r²SCAN+rVV10 predicts that a neutral Mo-on-Te antisite (site 4 of 4) in TiMo₃Te₈ (space group #25) (24-atom simulation cell) has an average outward relaxation of the first-neighbor shell around the defect of -0.154 angstrom and a largest atomic shift in the host crystal of 0.179 angstrom.

vdW-DF-cx gives the (010) surface of Ru2CuAl3 (space group Cmmm) (6.2 Å film) a density of states N(E) averaged over approximately E_F ± 0.2 eV of 0.444 states/eV per atom.

r2SCAN predicts that a (101̄1) slab of Fe₄Ni (space group #166) (6.3 Å thick film) has a work function φ of 4.29 eV.

optB88-vdW gives a neutral Sr-on-Au antisite in Sr₂Pt₃AuAs₄ (space group #115) (relative to the pure elements, supercell of 40 atoms) (remark: doubtful: it includes the strain energy of another functional's geometry) a ΔE_f of -0.18 eV.

SCAN+rVV10 predicts that Mg substituting for Cu (site 5 of 5) in Pt₄NiCu₁₁ (space group #69) (site fraction 1/22) (remark: doubtful: it includes the strain energy of another functional's geometry) has a substitutional energy of -1.08 eV.

optPBE-vdW gives a neutral Ca vacancy defect in Ca₂NiAgC (space group #123) (relative to the pure elements, supercell of 30 atoms) (remark: doubtful: it includes the strain energy of another functional's geometry) a ΔE_f of 2.97 eV.

MACE-MPA-0 (machine-learned potential) gives Co₄ZnAl₅ (space group #123) a minimum optical phonon frequency ω_min at the Γ point (imaginary modes negative) of 67.59 1/cm.

PET-MAD-S 1.6 (machine-learned potential) gives a (0 1 0) slab of YRh₂Bi₂ (space group #59) (4.7 Å thick film) a surface energy γ of 0.70 J/m2.

PBEsol predicts that a film with its surfaces parallel to the (101̄0) planes of MoVC₂ (roughly 10 angstroms thick) has a density of states N(E) averaged over approximately E_F ± 0.2 eV of 0.590 states/eV per atom.

PBEsol predicts that Ni substituting for Pd (13-fold site) in Pd₂Bi (space group #189) (site fraction 1/18) has a substitutional energy of 0.97 eV.

LDA gives NbRu₂Li (space group #225) a density of states N(E) averaged over approximately E_F ± 0.4 eV of 0.796 states/eV per atom.

LDA predicts that Mn substituting for Cu in CuInSiTe4 (space group I-4) (1 in 5) (remark: doubtful: the moment doesn't fit the electron count, so bands are partly filled on this k-mesh) has a M_tot per cell of 4.739 μ_B and a largest local magnetic moment (spin contribution) of 4.525 μ_B.

r2SCAN predicts that Al substituting for Ta in rhombohedral Ba₂BiTaO₆ (site fraction 1/4) has a unit-cell parameter a of 6.011 angstrom, a length of lattice vector c of 14.67 angstrom, a mean dopant–neighbour distance over the 6 closest atoms of 2.003 angstrom and a change in average atomic volume of -3.165 %.

PET-OMat-S (machine-learned potential) gives Cs₂AsP₂ (space group #12) an arithmetic mean of the Voigt and Reuss shear moduli of 6.94 GPa, an aggregate Young's modulus Y (VRH) of 17.36 GPa, a Γ-point frequency of the computational cell's topmost phonon branch of 450.9 1/cm, a polycrystalline Poisson's ratio ν (Hill average) of 0.251, a speed of sound (longitudinal, polycrystalline) of 2.479 km s⁻¹ and a transverse sound velocity v_t of the polycrystalline aggregate of 1.429 km s⁻¹.

r2SCAN gives a (0 0 1) slab of Ti₂Rh (space group #139) (14.5 Å thick film) a surface energy γ of 2.83 J/m2.

r²SCAN+rVV10 predicts that a (0 0 1) slab of Ni₅GeAs₂ (space group #71) (16.8 Å thick film) has a work function φ of 5.09 eV.